formula	space group	case	theory	lowest optical phonon frequency at Γ (imaginary shown as negative) [cm-1]
PbZnTe<sub>2</sub>	R-3m	-	DFT (PBEsol)	21.86
ScIn<sub>3</sub>N<sub>4</sub>	Pm-3m	-4.5% biaxial strain parallel to (001), zero out-of-plane strain	MACE-MPA-0+D3(BJ) (machine-learned potential)	103.2
CdZnTe<sub>2</sub>	P3m1	(0001) in-plane biaxial strain of +0.5%	PET-MAD-S 1.6 (machine-learned potential)	33.76
Hf<sub>2</sub>CO	R-3m	-	SevenNet-l3i5 (machine-learned potential)	107.4
HfRuSi	F-43m	lattice parameters set to HfCoSi values	DFT (PBEsol)	208.3
Cd<sub>2</sub>SSe	R3m	-	DFT (PBEsol)	27.68
NaCuSe	P4/nmm	+2.4% axial strain in the [110] direction	DFT (PBEsol)	41.68
MgSnO<sub>3</sub>	R-3	lattice parameters set to MgTiO<sub>3</sub> values	rigid-ion Morse (force field)	180.4
InSc3AlN5	Cm	-	PET-OMAD-S (machine-learned potential)	143.8
zinc-blende HfC	-	+2.4% axial strain in the [111] direction	rev-vdW-DF2	545.6
Ge2Si	C2/m	-	DFT (PBE)	85.98
TiTa	Cmmm	+2.4% axial strain in the [100] direction	CHGNet 0.3.0 (machine-learned potential)	70.78
hcp Lu	-	-	DFT (PBEsol)	73.37
half-Heusler YNiBi	F-43m	+1.5% biaxial strain in the (001) plane	PET-OMAD-S (machine-learned potential)	138.4
Zn<sub>2</sub>SSe	P6<sub>3</sub>mc	(0001) in-plane biaxial strain of +2%	DFT (PBE)	47.57
LaNbO4	I41/a	+1% biaxial strain in the (001) plane	PET-MAD-S 1.6+D3(BJ) (machine-learned potential)	84.37